DFT results

Formula & Symmetry & System & Functional & Ionization potential [eV] \\
\hline
MgZn2Se2Te & Imm2 & (100) surface, 4.1 Å film & DFT-HSE06 & 6.49 \\
Rb2LiRhH6 & P-3m1 & (11-20) surface, 5.9 Å film & r2SCAN+D3(BJ) & 4.23 \\
ordered Sn0.5Ge0.25Si0.25 & P-3m1, No. 164 & (10-10) surface, 3.7 Å slab, dangling bonds saturated with H & DFT (LDA) & 4.48 \\
ScCuOS & P4/nmm, No. 129 & (100) surface, 3.6 Å thick film & r2SCAN+D3(BJ)-ATM & 4.60 \\
NaAgN2O4 & Fdd2 & (100) surface, 9.6 Å film & TASK & 5.48 \\
SrMg2Bi2 & C2/m & (110) surface, 9.0 Å film & DFT-PBEsol & 4.41 \\
calcium tin oxide (CaSn2O3) & Pnma, No. 62 & isolated sheet, 2 ML & HISS & 5.55 \\
sodium calcium phosphide (NaCaP) & F-43m, No. 216 & (110) surface, 19.0 Å thick film & sX-LDA & 4.17 \\